Calculated properties

* Ag<sub>2</sub>PdAl (P3m1), P = 2.5 GPa: DFT (PBEsol) (remark: doubtful) mean Fermi velocity 8.625 10⁵ m/s
* hcp Ni: DFT (PBEsol) (remark: doubtful) mean Fermi velocity 1.949 10⁵ m/s
* hcp Ir (P63/mmc), -1% biaxial strain in the (0001) plane: DFT (LDA) (remark: doubtful) mean Fermi velocity 5.828 10⁵ m/s
* TiIn (Pm-3m): DFT (PBE) mean Fermi velocity 2.414 10⁵ m/s, spin polarisation near the Fermi level 6.11 %
* PdAu (R-3m): DFT (PBE) mean Fermi velocity 5.132 10⁵ m/s
* CdZnSe<sub>2</sub> (R-3m): vdW-DF-C09 mean Fermi velocity 4.002 10⁵ m/s
* InBi (P4/nmm), uniaxially strained by +2.4% along [001], zero transverse strain: PBE+D3(BJ) (remark: doubtful) mean Fermi velocity 6.600 10⁵ m/s
* CuGaAsCl (R3m): r2SCAN+rVV10 (remark: doubtful) mean Fermi velocity 6.801 10⁵ m/s